Computed values

formula & case & method & remark & initial-state O 1s binding-energy shift (relative to its element's mean in the defect-free film) [eV] & initial-state O 1s binding-energy shift (relative to the same atom without the defect) [eV] \\
\hline
amorphous In-Ga oxide (In:Ga = 2:1) & O atom (bonded to 2 In and 1 Ga; 3.73 Å from the defect) at interstitial H (charge -1; as a hydroxyl; nearest metals Ga at 2.4 Å, In at 2.4 Å, Ga at 2.4 Å, In at 2.7 Å and Ga at 2.7 Å) & r²SCAN & not checked against measurements; a learned potential made the glass; the structure isn't a minimum in HSE06; metals trap two of the electrons, and in HSE06 such forms are almost never as stable as charge +1; without the cell's charged background, about 0.2 eV higher per unit of positive charge; with the core hole its sign may differ & 0.11 & 0.03 \\
amorphous InGaZnO4 & O atom (bonded to 2 In, 1 Ga and 1 Zn; 2.73 Å from the defect) at an O vacancy holding one H (charge -1; as H on metal; the missing O was bonded to 1 In and 2 Zn; nearest metals Zn at 1.9 Å, In at 2.2 Å, Zn at 2.4 Å, Ga at 3.0 Å and Zn at 3.5 Å) & r²SCAN & not checked against measurements; a learned potential made the glass; metals trap two of the electrons, and in HSE06 such forms are almost never as stable as charge +1; without the cell's charged background, about 0.2 eV higher per unit of positive charge; with the core hole its sign may differ & 0.54 & 0.14 \\
amorphous oxide of In and Zn in the atomic ratio 2:1 & O atom (bonded to 2 In and 2 Zn; 3.74 Å from the defect) at an O vacancy holding one H (charge +1; as H on metal; the missing O was bonded to 3 In and 1 Zn; nearest metals Zn at 2.2 Å, In at 2.2 Å, In at 2.3 Å, In at 2.3 Å and Zn at 3.4 Å) & r²SCAN & not checked against measurements; a learned potential made the glass; without the cell's charged background, about 0.2 eV higher per unit of positive charge; with the core hole its sign may differ & 0.03 & 0.08 \\
amorphous oxide of In and Zn in the atomic ratio 1:2 & O atom (bonded to 2 In and 2 Zn; 3.10 Å from the defect) at interstitial H (charge -1; as a hydroxyl; nearest metals Zn at 2.4 Å, Zn at 2.5 Å, In at 2.6 Å, In at 2.6 Å and In at 2.8 Å) & r²SCAN & not checked against measurements; a learned potential made the glass; it may ionize in a larger cell; metals trap two of the electrons, and in HSE06 such forms are almost never as stable as charge +1; includes a lasting rearrangement of the glass; without the cell's charged background, about 0.2 eV higher per unit of positive charge; with the core hole its sign may differ & -0.34 & -0.06 \\